Computed values

With HSE06, we obtain for NiCuAl (space group Cmcm) ((010)-plane biaxial strain: +2.4%, cell clamped out of plane) an average DOS within approximately ±0.2 eV of the Fermi level of 0.221 states/eV per atom, a total energy per atom referenced to zero strain of 14.55 meV atom⁻¹ and an average in-plane stress (tensile positive) of 7.754 GPa.
With r2SCAN, we obtain for Zn2CdHgS3Se (space group Amm2) (under biaxial strain of +2.25% in the (100) plane) a lowest zone-centre optic mode frequency (negative when imaginary) of 28.81 cm⁻¹.
Calculations on GaPS2Se2 (space group C2) (on the lattice of InPS2Se2) with r2SCAN+D3(BJ) yield a lowest zone-centre optic mode frequency (negative when imaginary) of 59.46 cm⁻¹, a one-third of the trace of the high-frequency dielectric tensor of 5.551 and a n∞ (orientational average) of 2.356.
With PBEsol, we obtain for TiW3N4 (space group P-6m2) a phonon contribution to the basal-plane electrical resistivity at 300 K of 19.04 micro-ohm cm, a c-axis resistivity due to electron-phonon scattering at 300 K of 180.4 micro-ohm cm, an electron-phonon coupling strength λ of 0.652 and a mean free path of electrons at 300 K of 3.853 nm.
With BEEF-vdW, we obtain for Au3Cu5 (space group Cmmm) (pressurized to 9 GPa) an atomic volume of 13.9 Å³ per atom.
With rev-vdW-DF2, we obtain for Fe3N2 (space group I4/mmm) ([100] axis strained by +1.5%, remaining dimensions unchanged) (remark: not the ground state) a net spin moment of 0.00 μB per atom.
With TM, we obtain for 2H-tantalum(IV) selenide (space group P63/mmc) (uniaxial strain ε = -1.6% along [1-100]) an average DOS within approximately ±0.2 eV of the Fermi level of 0.795 states/eV per atom.
Calculations on CaMgAsH (space group P4/nmm) with LDA+SOC yield a hole effective mass mh* harmonically averaged over directions of 0.572 m_0, a Hill shear modulus of 33.63 GPa, a polycrystalline Young's modulus (Hill) of 82.53 GPa, an elastic tensor component C11 of 120.9 GPa and an elastic tensor component C12 of 16.02 GPa.
Calculations on Ag2CdGeTe4 (space group I-42m) with r2SCAN+SOC yield an atomic volume of 32.3 Å³ per atom.
With r2SCAN, we obtain for KAgZn3S3O (space group Cm) an E_form of -0.94 eV/atom.
With HSE06, we obtain for NaGaS2 (space group P-3m1) (in the NaAlS2 lattice) a theoretical Eg of 2.54 eV.
With r2SCAN, we obtain for InGa4AlSb6 (space group P3m1) (-4.5% uniaxial strain along [11-20], other dimensions held) a mean nearest-neighbour distance of 2.631 angstrom, a shortest Sb–neighbor distance in the first coordination shell of 2.620 angstrom and a distance from antimony to the furthest atom in its first coordination sphere of 2.796 angstrom.